First-principles data

According to BLYP, Al₅IrNi₃Pt [P4mm, tetragonal] (+2.4% (001) biaxial strain, out-of-plane dimension fixed) has a density of states within about 0.2 eV of the Fermi level of 0.354 states/eV per atom. At the AM05+SOC level, Al2Fe3Ge [R-3m] (remark: not the ground state) shows a density of states within about 0.2 eV of the Fermi level of 0.518 states/eV per atom, a largest spin moment on one atom of 1.553 μB and a largest orbital moment on one atom, in size of 0.057 μB. At the r2SCAN level, Cd₂S₂SeSn [I4mm, tetragonal] shows a density of states within about 0.2 eV of the Fermi level of 0.115 states/eV per atom. According to LAK, Ti5Si [P-62m] (at 5 GPa) has a density of states within about 0.2 eV of the Fermi level of 0.945 states/eV per atom. At the HSE06 level, Co₂SbZr [P6₃/mmc, hexagonal] shows a density of states within about 0.2 eV of the Fermi level of 0.451 states/eV per atom. According to TPSS, LaRuSi₂V [I-4m2, tetragonal] has a density of states within about 0.2 eV of the Fermi level of 0.759 states/eV per atom, a spin polarisation near the Fermi level of 67.62 % and a largest spin moment on one atom of 0.777 μB. At the r2SCAN level, InMg₄Pd₃ [P4/mmm, tetragonal] (uniaxial [001] strain of +1.2%) shows a density of states within about 0.2 eV of the Fermi level of 0.315 states/eV per atom. According to HSE06, Ag₂NbV₃W₂ [Pmm2, orthorhombic] (under 3 GPa pressure) has a density of states within about 0.2 eV of the Fermi level of 0.782 states/eV per atom. According to PBEsol, GeHf₂Pt [P2₁/m, monoclinic] has a density of states within about 0.2 eV of the Fermi level of 0.642 states/eV per atom. According to vdW-DF-cx, Al₄Cu₂Ti₃ [C2/m, monoclinic] has a density of states within about 0.2 eV of the Fermi level of 0.617 states/eV per atom. At the HSE06 level, Cr3Si-type Nb₃Pt (biaxially strained by -1% in the (110) plane) shows a density of states within about 0.2 eV of the Fermi level of 0.942 states/eV per atom, an energy relative to the unstrained cell of 3.854 meV/atom and a mean in-plane stress, positive in tension of -3.614 GPa. At the PBEsol level, CrIr3Rh2 [Amm2] shows a density of states within about 0.2 eV of the Fermi level of 1.001 states/eV per atom. According to HISS, AuCuNiSn₂ [P3m1, trigonal] has a density of states within about 0.2 eV of the Fermi level of 0.216 states/eV per atom. At the PBEsol level, NbNiSi₃Ti [Amm2, orthorhombic] shows a density of states within about 0.2 eV of the Fermi level of 0.615 states/eV per atom. According to PBEsol, VPt3Zn2 [P4/mmm] (+1.6% biaxial strain in the (001) plane, other dimensions held) has a density of states within about 0.2 eV of the Fermi level of 0.544 states/eV per atom, an energy relative to the unstrained cell of 10.43 meV/atom and a mean in-plane stress, positive in tension of 7.236 GPa. At the r2SCAN level, Ba2AuIn7 [P-4m2] (remark: doubtful) shows a density of states within about 0.2 eV of the Fermi level of 0.338 states/eV per atom. According to HSE06, PdV₄ [Fmmm, orthorhombic] has a density of states within about 0.2 eV of the Fermi level of 0.724 states/eV per atom. At the SCAN level, TiNi4In3 [I4/mmm] shows a density of states within about 0.2 eV of the Fermi level of 0.404 states/eV per atom. At the r2SCAN level, VZrCN [R3m] (-0.5% uniaxial strain along [0001]) shows a density of states within about 0.2 eV of the Fermi level of 0.442 states/eV per atom, a mean Fermi velocity of 4.073 10⁵ m/s, an energy relative to the unstrained cell of 0.380 meV/atom and a uniaxial stress, positive in tension of -2.112 GPa. At the PBEsol level, anti-CdI2-type tantalum hemicarbide shows a density of states within about 0.2 eV of the Fermi level of 0.237 states/eV per atom, a mean Fermi velocity of 4.457 10⁵ m/s, a shear modulus (Hill average) of 148.2 GPa, a Young's modulus (Hill average) of 376.3 GPa, an elastic constant C11 of 495.0 GPa and an elastic constant C12 of 168.8 GPa. According to PBEsol+SOC, Br₆MgV [R-3, rhombohedral] (biaxially strained by +3% in the (0001) plane) has a density of states within about 0.2 eV of the Fermi level of 0.650 states/eV per atom, a largest spin moment on one atom of 1.246 μB and a largest orbital moment on one atom, in size of 0.101 μB. At the HSE06 level, NbRuSi [P-62m, hexagonal] (at the lattice parameters of HfRuSi) shows a density of states within about 0.2 eV of the Fermi level of 0.522 states/eV per atom. At the PBEsol level, Gd2AgZn [P4/mmm] (+1% biaxial strain in the (001) plane) shows a density of states within about 0.2 eV of the Fermi level of 0.868 states/eV per atom, a mean Fermi velocity of 2.870 10⁵ m/s, a spin polarisation near the Fermi level of -1.06 %, a largest spin moment on one atom of 7.130 μB, an energy relative to the unstrained cell of 1.082 meV/atom and a mean in-plane stress, positive in tension of 0.814 GPa. At the PBEsol level, Cd₂HgSn₂Te₅ [Cm, monoclinic] shows a density of states within about 0.2 eV of the Fermi level of 0.263 states/eV per atom. According to r2SCAN, CdIr₇ [Fm-3m, cubic] (at the lattice parameters of Ir₇Ga) (remark: doubtful) has a density of states within about 0.2 eV of the Fermi level of 0.684 states/eV per atom. According to PBEsol, Nb₈V [I4/mmm, tetragonal] (uniaxial [001] strain of -2.4%) has a density of states within about 0.2 eV of the Fermi level of 1.442 states/eV per atom, an energy relative to the unstrained cell of 5.606 meV/atom and a uniaxial stress, positive in tension of -4.191 GPa. At the PBEsol level, ZrNb2Pt [Ama2] shows a density of states within about 0.2 eV of the Fermi level of 0.676 states/eV per atom. According to LDA, α-chromium has a density of states within about 0.2 eV of the Fermi level of 0.694 states/eV per atom and a mean Fermi velocity of 5.537 10⁵ m/s. According to r2SCAN, ordered Sn₂CTe₀.₅Se₀.₅ [P-6m2, hexagonal] has a density of states within about 0.2 eV of the Fermi level of 0.395 states/eV per atom, a shear modulus (Hill average) of 33.82 GPa, a Young's modulus (Hill average) of 89.18 GPa, an elastic constant C11 of 114.1 GPa, an elastic constant C12 of 59.66 GPa and an elastic constant C13 of 64.15 GPa. At the LDA level, γ-TiCu [P4/nmm] (+1.5% shear strain between [001] and [100]) shows a density of states within about 0.2 eV of the Fermi level of 0.582 states/eV per atom, a mean Fermi velocity of 4.032 10⁵ m/s, an energy relative to the unstrained cell of 0.958 meV/atom and a shear stress of 1.506 GPa. At the BEEF-vdW level, Ba₂Ni₃Pt [R-3m, rhombohedral] (uniaxial [0001] strain of +1%) shows a density of states within about 0.2 eV of the Fermi level of 0.467 states/eV per atom. According to r2SCAN, CNNbTa [R-3m, rhombohedral] (uniaxial [0001] strain of +1.2%) has a density of states within about 0.2 eV of the Fermi level of 0.260 states/eV per atom, an energy relative to the unstrained cell of 1.906 meV/atom and a uniaxial stress, positive in tension of 4.849 GPa.